{"formula": "interstitial H in the near-interface region of the Al2O3/GaN(0001) system", "case": "3.5 Å into the GaN from interface 2, the N face, (000-1), of GaN against Al2O3, bonded to 1 N at charge +1, bonded to 3 Ga at charge -1", "xc": "TASK", "remark": "one site in one model; shallow levels aren't counted; its depth differs with its charge", "stable charge with the Fermi level at the VBM of GaN [e]": 1, "stable charge with the Fermi level at the CBM of GaN [e]": -1}
{"formula": "interstitial H near the interface of pseudomorphic Al0.25Ga0.75N on GaN(0001)", "case": "2.5 Å into the Al0.25Ga0.75N from interface 1, the Ga face, (0001), of GaN against Al0.25Ga0.75N, bonded to 1 N at charge +1, bonded to 3 Ga at charge -1", "xc": "HISS", "remark": "one site in one model; shallow levels aren't counted", "stable charge with the Fermi level at the VBM of GaN [e]": 1, "stable charge with the Fermi level at the CBM of GaN [e]": -1}
{"formula": "interstitial H near the interface of Al2SiO5 on GaN(0001)", "case": "5.1 Å into the GaN from interface 2, the N face, (000-1), of GaN against Al2SiO5, bonded to 1 Ga + 1 N at charge +1, bonded to 3 Ga at charge -1", "xc": "TASK", "remark": "one site in one model; shallow levels aren't counted", "stable charge with the Fermi level at the VBM of GaN [e]": 1, "stable charge with the Fermi level at the CBM of GaN [e]": -1}
{"formula": "a Ga dangling bond (backed by three N) near the interface of SiO2 on the polar faces of GaN", "case": "0.7 Å into the GaN from interface 1, the Ga face, (0001), of GaN against SiO2", "xc": "HSE06 hybrid DFT", "remark": "one site in one model; shallow levels aren't counted", "stable charge with the Fermi level at the VBM of GaN [e]": 1, "stable charge with the Fermi level at the CBM of GaN [e]": 0.00}
{"formula": "an N vacancy near the interface of Si3N4 on the polar faces of GaN", "case": "3.9 Å into the GaN from interface 1, the Ga face, (0001), of GaN against Si3N4, at a site bonded to 4 Ga", "xc": "HISS", "remark": "one site in one model; shallow levels aren't counted", "stable charge with the Fermi level at the VBM of GaN [e]": 3, "stable charge with the Fermi level at the CBM of GaN [e]": -1}
{"formula": "vacant Ga site near the interface of pseudomorphic Al0.5Ga0.5N on GaN(0001)", "case": "6.0 Å into the Al0.5Ga0.5N from interface 2, the N face, (000-1), of GaN against Al0.5Ga0.5N, at a site bonded to 4 N", "xc": "TASK", "remark": "one site in one model; shallow levels aren't counted; a nearby site is lower; a lower state of another sort isn't counted", "stable charge with the Fermi level at the VBM of GaN [e]": 0.00, "stable charge with the Fermi level at the CBM of GaN [e]": -3}
{"formula": "threefold-coordinated Ga atom with one dangling bond and three N neighbours, near the interface between HfO2 and GaN(0001)", "case": "0.7 Å into the GaN from interface 1, the Ga face, (0001), of GaN against HfO2", "xc": "HISS", "remark": "one site in one model; shallow levels aren't counted", "stable charge with the Fermi level at the VBM of GaN [e]": 1, "stable charge with the Fermi level at the CBM of GaN [e]": -1}